formula, case, method, remark, segregation energy from a substitutional site in bulk Ir (negative if bound) (most stable site) [eV]
Zn solute at the Σ3 (111)[1-10] STGB in fcc Ir, solute concentration at the boundary of 1 atom/0.77 nm², DFT (PBEsol), the same calculation in r2SCAN missed its lab check, -0.21